Computed values

With r2SCAN with HSE06 band edges, we obtain for a Mg substitutional on Sc (Mg_Sc) in VScO4 (space group Cmcm) an E(0/−) - E_VBM of 0.92 eV and an E_CBM - E(0/−) of 3.71 eV. With r2SCAN with HSE06 band edges, we obtain for Li vacancy in Li8Ta2O9 (space group P-1) (site 2i at 0.45 0.12 0.26) an E(0/−) - E_VBM of 1.63 eV and an E_CBM - E(0/−) of 3.94 eV. Calculations on NpS2I2 (space group C2/m) with r2SCAN+rVV10 yield a cell volume per atom of 34.5 A^3/atom. With r2SCAN+rVV10, we obtain for a (110)-oriented Ca2SrBaS4 surface (space group Imma) (Ca2SrBaS4-terminated, with Ca2SrBaS4 beneath) a tensile surface stress τ averaged over in-plane directions of 1.0 N/m.